| compound | system | theory | length of the In-H bond before it breaks [Å] |
|---|---|---|---|
| otherwise clean InP(110) | reaction H* → H(g) (desorption of a radical) at a surface In atom, a neighbouring P bears nothing, 1.47 nm² cell | r2SCAN+rVV10 | 1.73 |